Calculated properties

the study of doping limits (r2SCAN+rVV10, against HSE06's band edges) gives NaLaSe2 (R-3m) a p-type pinning level E_pin − E_VBM of 0.64 eV and an n-type doping limit below the conduction band minimum of -0.13 eV.

the study of doping limits (r2SCAN+rVV10, against HSE06's band edges) gives chalcopyrite ZnSnP2 (I-42d) a p-type pinning level E_pin − E_VBM of -0.03 eV and an n-type doping limit below the conduction band minimum of 0.25 eV.

the study of doping limits (r2SCAN, against HSE06's band edges) gives sulvanite-type Cu3TaS4 (P-43m) a p-type pinning level E_pin − E_VBM of -0.20 eV and an n-type doping limit below the conduction band minimum of 0.96 eV.

the study of doping limits (r2SCAN, against HSE06's band edges) gives Na5InO4 (Pmmn, No. 59) a p-type pinning level E_pin − E_VBM of 1.74 eV and an n-type doping limit below the conduction band minimum of -0.92 eV.